Computed values

Formula, Space group, System, Theory, Remark, Result
W2B3, Imm2, "(100) surface, 12.1 Å film", HSE06 hybrid DFT, -, density of states within about 0.2 eV of the Fermi energy 0.197 states/eV per atom
(110)-oriented TiCrMnAl surface, F4̄3m, 8.4 Å slab, DFT-LDA, -, density of states within about 0.2 eV of the Fermi energy 1.234 states/eV per atom; spin polarization around the Fermi energy -21.81 %; highest spin moment of any atom 2.666 Bohr magnetons
Pt2PdGe4, R-3m, "(11-20) surface, 7.9 Å film", MS-PBEl, -, density of states within about 0.2 eV of the Fermi energy 0.396 states/eV per atom
Nb₃Pd, Cmmm, -, HSE12s, -, density of states within about 0.2 eV of the Fermi energy 0.705 states/eV per atom; ⟨vF⟩ 5.468 10⁵ m/s
(100)-oriented LaAg₂Zn₂ surface, I4/mmm, 8.5 Å slab, r2SCAN+SOC, doubtful, density of states within about 0.2 eV of the Fermi energy 0.581 states/eV per atom
(100)-oriented HfCuGe₂ surface, P4/nmm, 5.6 Å slab, r2SCAN+SOC, -, density of states within about 0.2 eV of the Fermi energy 0.592 states/eV per atom
PtAu, Cmmm, "(100) surface, 5.6 Å film", DFT-LDA, doubtful, density of states within about 0.2 eV of the Fermi energy 0.876 states/eV per atom
(100)-oriented Ti₂RuB₂ surface, P4/mbm, 11.6 Å slab, DFT (PBEsol), -, density of states within about 0.2 eV of the Fermi energy 0.611 states/eV per atom
(110)-oriented Zr₂Al₃ surface, P4/m, 14.0 Å slab, r2SCAN meta-GGA, -, density of states within about 0.2 eV of the Fermi energy 0.624 states/eV per atom
Sc₄GaC₂Bi, P6̄m2, -, HSE06 hybrid DFT, -, density of states within about 0.2 eV of the Fermi energy 0.209 states/eV per atom
TaPd2, I4/mmm, "(001) surface, 4.2 Å film", DFT-LDA, -, density of states within about 0.2 eV of the Fermi energy 1.418 states/eV per atom
(112̄0)-oriented CaMgAu₂ surface, R3̄m, 7.0 Å slab, HSEsol, -, density of states within about 0.2 eV of the Fermi energy 0.328 states/eV per atom
SrCuGaN, P4/nmm, "(100) surface, 3.7 Å film", DFT (PBEsol), doubtful, density of states within about 0.2 eV of the Fermi energy 0.313 states/eV per atom
(101)-oriented CoPd₄Al₅ surface, P4/mmm, 8.7 Å slab, HSE12s, -, density of states within about 0.2 eV of the Fermi energy 0.346 states/eV per atom; spin polarization around the Fermi energy -4.23 %; highest spin moment of any atom 1.693 Bohr magnetons
Ta2Ni3, P4/nmm, -, DFT (PBEsol), -, density of states within about 0.2 eV of the Fermi energy 0.491 states/eV per atom
ZrAuGa, P63mc, "(11-20) surface, 8.7 Å film", optPBE-vdW, -, density of states within about 0.2 eV of the Fermi energy 0.830 states/eV per atom